Simulation summary

Q: What does HSE06 give for a (010)-oriented surface of monoclinic CaH2PbO2Br2 in Cm (slab thickness = 7.8 Å)?
A: The specific surface energy is 0.27 J m-2.

Q: What does optPBE-vdW give for a (100)-oriented surface of monoclinic Al3PAs2 in C2 (slab thickness = 17.8 Å) (remark: doubtful: it includes the strain energy of another functional's geometry)?
A: The specific surface energy is 0.95 J m-2.

Q: What does PBEsol give for a (100)-oriented surface of PbFCl-type NdSF (slab thickness = 5.8 Å)?
A: The specific surface energy is 0.83 J m-2.

Q: What does PBEsol give for the (010) surface of AcBr2I in Cmcm (12.2 Å film)?
A: The specific surface energy is 0.09 J m-2.

Q: What does rev-vdW-DF2 give for the (110) surface of Rh5Zn4Si in P4/mmm (6.2 Å film) (remark: doubtful: it includes the strain energy of another functional's geometry)?
A: The specific surface energy is 1.90 J m-2.

Q: What does SevenNet-0 (machine-learned potential) give for a (001)-oriented surface of cubic NiSb2 in Pa-3 (slab thickness = 9.3 Å)?
A: The specific surface energy is 0.50 J m-2.

Q: What does r²SCAN+rVV10 give for the (11-20) surface of In4PAsSb2 in P3m1 (11.0 Å film) (remark: doubtful: it includes the strain energy of another functional's geometry)?
A: The specific surface energy is 0.50 J m-2.

Q: What does PBEsol give for a (001)-oriented surface of orthorhombic WPt2 in Cmcm (slab thickness = 11.3 Å)?
A: The specific surface energy is 2.29 J m-2.